Calculated properties

| crystal | space group | functional | result | lab value |
|---|---|---|---|---|
| RbGaI3 | No. 14 | r2SCAN | formation energy -1.1 eV/atom | - |
| Ga2Se5 | No. 12 | HSE06, on the structure from r2SCAN+rVV10, of the electrons alone, at long wavelengths | birefringence in HSE06 1.205; refractive index in HSE06 2.962 | - |
| NbTe5 | No. 63 | r2SCAN+D4 | density 6.18 g/cm³; energy above competing phases 59 meV/atom; states at Fermi level 0.39 per eV per atom | - |
| Y3Au3Sb4 | I-43d | r2SCAN0 | calculated least direct gap 1.78 eV; calculated band gap with spin-orbit coupling 1.58 eV; density 9.30 g/cm³; energy above competing phases -60 meV/atom | density = 9.35 g/cm³ (directly measured density) |